Simulation summary

- rhombohedral Bi1 Na1 Se2 (space group R-3m, No. 166): r2SCAN+rVV10 field gradient Vzz (Na) -0.093 ×10²¹ V/m², field gradient's asymmetry (Na) 0.00, quadrupole coupling size (Na) 0.233 MHz, highest NQR line (Na) 0.117 MHz, field gradient Vzz (Bi) 2.39 ×10²¹ V/m², field gradient's asymmetry (Bi) 0.00